Calculations on orthorhombic Al2Co3GeO8 (space group Imm2, orthorhombic) with PBEsol yield a volume of 9.6 Å³/atom.